Computed values

subsurface interstitial B under the Ni-terminated δ-Ni2Si(100) surface (axes b < a < c, 1.9 B atoms/nm², most stable site up to 2.15 Å deep) was studied in BEEF-vdW on rescaled rev-vdW-DF2 geometries (remark: the same calculation in rev-vdW-DF2 missed its lab check on pure metals), where its energy relative to B on the surface equals -0.58 eV.
Within rev-vdW-DF2//r²SCAN+rVV10, the reaction HfI2* + F* + SiI4(g) → HfI3* + SiFI3(g) at the added Hf atom (originally bonded to 6 F) on HfF4(100) with one added HfF4 unit (1.52 nm² cell) (remark: not checked against measurements) is found to have a reaction energy of the ligand's uptake of -0.02 eV.
Within binary-encounter-Bethe (BEB) theory on G0W0 levels//ωB97X-D3(BJ), gaseous WCl5(thf) (name: pentachloro(tetrahydrofuran)tungsten) (remark: not checked against measurements) is found to have an electron-impact ionization rate coefficient (Maxwellian electrons, kT = 2 eV) of 8.6e-16 m³/s, an electron-impact ionization rate coefficient (Maxwellian electrons, kT = 3 eV) of 7.3e-15 m³/s, an electron-impact ionization rate coefficient (Maxwellian electrons, kT = 5 eV) of 4.8e-14 m³/s and an electron-impact ionization rate coefficient (Maxwellian electrons, kT = 10 eV) of 2.5e-13 m³/s.
A Ga atom (bonded to 4 O; 3.41 Å from the defect) at interstitial H (charge -1; as H on metal; nearest metals In at 1.9 Å, In at 1.9 Å, In at 2.8 Å, Ga at 3.0 Å and Ga at 3.1 Å) in amorphous indium gallium zinc oxide with an atomic ratio of In:Ga:Zn = 2:3:1 was studied in r2SCAN (remark: not checked against measurements; a learned potential made the glass; usually not the lowest form at this charge; includes a lasting rearrangement of the glass; without the cell's charged background, about 0.2 eV higher per unit of positive charge; with the core hole its sign may differ), where its initial-state Ga 1s binding-energy shift (relative to its element's mean in the defect-free film) equals -0.16 eV and its initial-state Ga 1s binding-energy shift (relative to the same atom without the defect) equals -0.04 eV.
The band of the bend of OH bonded to Si (the lower in wavenumber of 2 such; 3 modes per cell) at the reacting site after the step In-O-H* + HfCl4 → In-O-HfCl3* + HCl (earlier: InMe3 binds at O-H and loses Me as CH4, then H2O replaces the grafted group's Me with OH, releasing CH4 (twice)) on α-cristobalite SiO2(101) with 4.9 single silanols per nm² (1.6 nm² cell) was studied in PBEsol (remark: not checked against measurements; another conformer than in r2SCAN+rVV10; the product may have lower forms), where its infrared intensity (per cell, field normal to the surface) equals 250 km/mol.
Within BEEF-vdW on rev-vdW-DF2 geometries, an ordered monolayer of the thiol C6H5F9S (R-SH → RS* + ½ H2, R = 1H,1H,2H,2H-perfluorohexyl) on clean tantalum (110) surface (coverage 3.26 molecules nm⁻², 1 per surface cell) (remark: this kind of calculation missed its lab check; such changes were mostly too negative) is found to have a change in work function on coating of 0.01 eV.
Within r2SCAN, a pair made of an In substitutional and a Ni interstitial defect in diamond cubic Si [Fd-3m] (lowest-energy configuration for each charge state) is found to have a lowest principal value of the elastic dipole (positive if it expands the crystal) (charge 0) of 4.1 eV, a middle principal value of the elastic dipole (positive if it expands the crystal) (charge 0) of 12.0 eV and a highest principal value of the elastic dipole (positive if it expands the crystal) (charge 0) of 14.4 eV.
Within ωB97X-D3(BJ), the gas-phase conversion of Nb(CH₃)₃Cl₂ to Nb(CH₃O)(CH₃)₂Cl₂ via protonolysis by CH₃OH with release of CH₄ is found to have a Nb-O distance (new bond in the first product) of 1.84 Å, a Nb-O Mayer bond order (new bond in the first product) of 1.10, a Hirshfeld charge on the Nb in the first product of 0.80 e, a H-C distance (new bond in the second product) of 1.10 Å and a H-C Mayer bond order (new bond in the second product) of 1.00.